Calculations on an O vacancy with added N near the interface of amorphous HfO2 on monolayer WSe2 (2.0 Å from interface 1 on the amorphous HfO$_{2}$ side) with TASK (remark: one site in one model; a metastable level in HSE06; includes a wider rearrangement of the stack; the same calculation in HSE06 missed its lab check) yield a (+1/0) charge transition level above the VBM of monolayer WSe$_{2}$ of 0.40 eV.